Calculated properties

At the r²SCAN+rVV10 level, amorphous Sb36Te34Se30 (at.%) (remark: a learned potential made the glass) shows a harmonic heat capacity (100 K) of 0.183 J/(g K), a harmonic heat capacity (150 K) of 0.204 J/(g K), a harmonic heat capacity (200 K) of 0.212 J/(g K), a harmonic heat capacity (250 K) of 0.217 J/(g K), a harmonic heat capacity (300 K) of 0.219 J/(g K) and a harmonic heat capacity (400 K) of 0.221 J/(g K). According to r²SCAN+rVV10, amorphous La59Al22Ti11Nb8 oxide (remark: a learned potential made the glass) has a harmonic heat capacity (500 K) of 0.468 J/(g K) and a harmonic heat capacity (600 K) of 0.482 J/(g K). At the r²SCAN level, amorphous Zr77Ti16B7 (at.%) (remark: a learned potential made the glass; some cells are partly ordered) shows a harmonic heat capacity (500 K) of 0.310 J/(g K) and a harmonic heat capacity (600 K) of 0.312 J/(g K). According to r²SCAN+rVV10, amorphous (In2O3)0.408(SnO2)0.592 (remark: a learned potential made the glass) has a harmonic heat capacity (500 K) of 0.424 J/(g K) and a harmonic heat capacity (600 K) of 0.437 J/(g K). At the r²SCAN+rVV10 level, amorphous (SnO2)0.72(SiO2)0.28 (remark: a learned potential made the glass) shows a harmonic heat capacity (500 K) of 0.513 J/(g K) and a harmonic heat capacity (600 K) of 0.535 J/(g K). At the r²SCAN+rVV10 level, amorphous (SiO2)0.701(K2O)0.195(B2O3)0.104 (remark: a learned potential made the glass) shows a harmonic heat capacity (100 K) of 0.337 J/(g K), a harmonic heat capacity (150 K) of 0.472 J/(g K), a harmonic heat capacity (200 K) of 0.582 J/(g K), a harmonic heat capacity (250 K) of 0.673 J/(g K), a harmonic heat capacity (300 K) of 0.750 J/(g K) and a harmonic heat capacity (400 K) of 0.867 J/(g K). According to r²SCAN+rVV10, amorphous C48Si27H15N10 (ρ = 2.221 g/cm³) (remark: a learned potential made the glass) has a harmonic heat capacity (100 K) of 0.196 J/(g K), a harmonic heat capacity (150 K) of 0.369 J/(g K), a harmonic heat capacity (200 K) of 0.536 J/(g K), a harmonic heat capacity (250 K) of 0.686 J/(g K), a harmonic heat capacity (300 K) of 0.816 J/(g K) and a harmonic heat capacity (400 K) of 1.02 J/(g K). According to r²SCAN+rVV10, amorphous (ZnO)0.693(In2O3)0.222(Al2O3)0.085 (remark: a learned potential made the glass) has a harmonic heat capacity (500 K) of 0.520 J/(g K) and a harmonic heat capacity (600 K) of 0.536 J/(g K). At the r²SCAN+rVV10 level, amorphous (In2O3)0.716(Ga2O3)0.119(HfO2)0.165 (remark: a learned potential made the glass) shows a harmonic heat capacity (100 K) of 0.161 J/(g K), a harmonic heat capacity (150 K) of 0.234 J/(g K), a harmonic heat capacity (200 K) of 0.290 J/(g K), a harmonic heat capacity (250 K) of 0.330 J/(g K), a harmonic heat capacity (300 K) of 0.359 J/(g K) and a harmonic heat capacity (400 K) of 0.394 J/(g K). According to r²SCAN+rVV10, amorphous Ge8As28Te40Se24 (at.%) (remark: a learned potential made the glass) has a harmonic heat capacity (100 K) of 0.194 J/(g K), a harmonic heat capacity (150 K) of 0.223 J/(g K), a harmonic heat capacity (200 K) of 0.237 J/(g K), a harmonic heat capacity (250 K) of 0.244 J/(g K), a harmonic heat capacity (300 K) of 0.248 J/(g K) and a harmonic heat capacity (400 K) of 0.252 J/(g K). At the r²SCAN level, amorphous Fe76Co13Ta11 (remark: a learned potential made the glass; some cells are partly ordered) shows a harmonic heat capacity (500 K) of 0.346 J/(g K) and a harmonic heat capacity (600 K) of 0.349 J/(g K). According to r²SCAN+rVV10, amorphous Ta68Hf18Y14 oxide (remark: a learned potential made the glass) has a harmonic heat capacity (100 K) of 0.131 J/(g K), a harmonic heat capacity (150 K) of 0.191 J/(g K), a harmonic heat capacity (200 K) of 0.237 J/(g K), a harmonic heat capacity (250 K) of 0.272 J/(g K), a harmonic heat capacity (300 K) of 0.299 J/(g K) and a harmonic heat capacity (400 K) of 0.333 J/(g K). According to r²SCAN+rVV10, amorphous Zr0.54Y0.46O1.64N0.086 (remark: a learned potential made the glass) has a harmonic heat capacity (500 K) of 0.524 J/(g K) and a harmonic heat capacity (600 K) of 0.539 J/(g K). At the r²SCAN+rVV10 level, amorphous (In2O3)0.19(SnO2)0.333(ZnO)0.238(ZrO2)0.238 (remark: a learned potential made the glass) shows a harmonic heat capacity (500 K) of 0.467 J/(g K) and a harmonic heat capacity (600 K) of 0.481 J/(g K). At the r²SCAN+rVV10 level, amorphous ZrO2–HfO2 (86 mol% ZrO2, 14 mol% HfO2) (remark: a learned potential made the glass) shows a harmonic heat capacity (500 K) of 0.495 J/(g K) and a harmonic heat capacity (600 K) of 0.511 J/(g K). According to r²SCAN+rVV10, amorphous Sb36Te39Se25 (at.%) (remark: a learned potential made the glass) has a harmonic heat capacity (500 K) of 0.218 J/(g K) and a harmonic heat capacity (600 K) of 0.219 J/(g K). At the r²SCAN+rVV10 level, amorphous (SiO2)0.864(La2O3)0.136 (remark: a learned potential made the glass) shows a harmonic heat capacity (100 K) of 0.224 J/(g K), a harmonic heat capacity (150 K) of 0.331 J/(g K), a harmonic heat capacity (200 K) of 0.417 J/(g K), a harmonic heat capacity (250 K) of 0.488 J/(g K), a harmonic heat capacity (300 K) of 0.546 J/(g K) and a harmonic heat capacity (400 K) of 0.633 J/(g K). At the r²SCAN+rVV10 level, amorphous Si31Te5Se64 (at.%) (remark: a learned potential made the glass) shows a harmonic heat capacity (100 K) of 0.218 J/(g K), a harmonic heat capacity (150 K) of 0.270 J/(g K), a harmonic heat capacity (200 K) of 0.303 J/(g K), a harmonic heat capacity (250 K) of 0.325 J/(g K), a harmonic heat capacity (300 K) of 0.339 J/(g K) and a harmonic heat capacity (400 K) of 0.355 J/(g K). According to r²SCAN+rVV10, amorphous La0.73Hf0.27O1.492N0.095 (remark: a learned potential made the glass) has a harmonic heat capacity (500 K) of 0.343 J/(g K) and a harmonic heat capacity (600 K) of 0.351 J/(g K). At the r²SCAN+rVV10 level, amorphous Sb50Te50 (at.%) (remark: a learned potential made the glass) shows a harmonic heat capacity (500 K) of 0.198 J/(g K) and a harmonic heat capacity (600 K) of 0.199 J/(g K). According to r²SCAN+rVV10, amorphous (SiO2)0.87(Y2O3)0.13 (remark: a learned potential made the glass) has a harmonic heat capacity (500 K) of 0.803 J/(g K) and a harmonic heat capacity (600 K) of 0.851 J/(g K). According to r²SCAN+rVV10, amorphous Al0.54La0.46O1.206N0.196 (remark: a learned potential made the glass) has a harmonic heat capacity (500 K) of 0.523 J/(g K) and a harmonic heat capacity (600 K) of 0.543 J/(g K). At the r²SCAN+rVV10 level, amorphous Hf90Y10 oxide (remark: a learned potential made the glass) shows a harmonic heat capacity (500 K) of 0.328 J/(g K) and a harmonic heat capacity (600 K) of 0.339 J/(g K). At the r²SCAN+rVV10 level, amorphous (ZrO2)0.726(Al2O3)0.204(Nb2O5)0.07 (remark: a learned potential made the glass) shows a harmonic heat capacity (500 K) of 0.625 J/(g K) and a harmonic heat capacity (600 K) of 0.649 J/(g K).